* bixbyite In2O3 (space group Ia-3), (111) surface: band alignment in G0W0 (on r²SCAN's bands) G₀W₀ ionization energy (IE) of the lowest-energy facet 8.07 eV; vs lab value: In2O3 (Ia-3): ionisation energy = 8.15 eV
* magnesium hafnium oxide MgHfO3 (space group R-3, No. 148), (0001) surface plane: band alignment in G0W0 (on r²SCAN's bands) (remark: about 1.4 eV more on a face of like energy) G₀W₀ ionization energy (IE) of the lowest-energy facet 7.42 eV, G0W0 electron affinity of the most stable surface -0.20 eV
* magnesium cadmium zinc selenide MgCdZn2Se4 (space group I-42m, No. 121), (110) surface plane: band alignment in G0W0 (on r²SCAN's bands) (remark: from the mean of two faces 0.3 eV apart) G₀W₀ ionization energy (IE) of the lowest-energy facet 7.09 eV, depth of the G0W0 quasiparticle conduction band edge below the vacuum level 4.27 eV
* CdInPS (space group Pmn21), (010) surface: band alignment in G0W0 (on r²SCAN's bands) G₀W₀ ionization energy (IE) of the lowest-energy facet 6.18 eV, depth of the G0W0 quasiparticle conduction band edge below the vacuum level 4.54 eV
* DyMg4O(BO3)3 (space group Cm, No. 8), (010) surface plane: band alignment in G0W0 (on r²SCAN's bands) (remark: from the mean of two faces 1.0 eV apart; a learned potential puts a cut that couldn't be used 0.33 J/m² lower; the crystal distorts in a learned potential; 4f levels left out) G₀W₀ ionization energy (IE) of the lowest-energy facet 9.01 eV, G0W0 electron affinity of the most stable surface 1.58 eV
* hexagonal perovskite Ba5Nb4O15, (0001) surface plane: band alignment in G0W0 (on r²SCAN's bands) G₀W₀ ionization energy (IE) of the lowest-energy facet 6.20 eV, depth of the G0W0 quasiparticle conduction band edge below the vacuum level 1.69 eV
* KH2AsO4 (space group Fdd2, No. 43), (110) surface plane: band alignment in G0W0 (on r²SCAN's bands) G₀W₀ ionization energy (IE) of the lowest-energy facet 9.26 eV, G0W0 electron affinity of the most stable surface 1.49 eV
* Bi2(SeO3)2(SeO4) (space group C2/c), (310) surface: band alignment in G0W0 (on r²SCAN's bands) (remark: about 0.6 eV more on a face of like energy) G₀W₀ ionization energy (IE) of the lowest-energy facet 7.90 eV, G0W0 electron affinity of the most stable surface 2.18 eV
* scheelite-type CaZnF4, (001) surface plane: band alignment in G0W0 (on r²SCAN's bands) G₀W₀ ionization energy (IE) of the lowest-energy facet 11.78 eV, G0W0 electron affinity of the most stable surface 1.79 eV
* HfTeSe4 (space group Cmc2_1, No. 36), (010) surface plane: band alignment in G0W0 (on r²SCAN's bands) G₀W₀ ionization energy (IE) of the lowest-energy facet 5.57 eV, depth of the G0W0 quasiparticle conduction band edge below the vacuum level 4.78 eV
* strontium gallium tantalum oxide Sr2GaTaO6 (space group I4/m, No. 87), (001) surface plane: band alignment in G0W0 (on r²SCAN's bands) (remark: from the mean of two faces 2.2 eV apart; about 1.9 eV more on a face of like energy) G₀W₀ ionization energy (IE) of the lowest-energy facet 6.60 eV, depth of the G0W0 quasiparticle conduction band edge below the vacuum level 0.24 eV
* CdAl4P4Se (space group R3m, No. 160), (11-20) surface plane: band alignment in G0W0 (on r²SCAN's bands) G₀W₀ ionization energy (IE) of the lowest-energy facet 6.60 eV, G0W0 electron affinity of the most stable surface 3.94 eV
* Al2GeSe (space group I-42d, No. 122), (110) surface plane: band alignment in G0W0 (on r²SCAN's bands) G₀W₀ ionization energy (IE) of the lowest-energy facet 6.00 eV, G0W0 electron affinity of the most stable surface 3.90 eV
* BaAl2O(BO3)2 (space group R32), (0001) surface: band alignment in G0W0 (on r²SCAN's bands) (remark: about 2.4 eV more on a face of like energy) G₀W₀ ionization energy (IE) of the lowest-energy facet 6.46 eV, G0W0 electron affinity of the most stable surface -1.56 eV
* indium aluminum nitride InAl2N3 (space group Cm, No. 8), (101) surface plane: band alignment in G0W0 (on r²SCAN's bands) (remark: from the mean of two faces 1.4 eV apart) G₀W₀ ionization energy (IE) of the lowest-energy facet 6.50 eV, depth of the G0W0 quasiparticle conduction band edge below the vacuum level 3.23 eV
* scheelite SrWO4, (001) surface plane: band alignment in G0W0 (on r²SCAN's bands) G₀W₀ ionization energy (IE) of the lowest-energy facet 8.84 eV, G0W0 electron affinity of the most stable surface 1.80 eV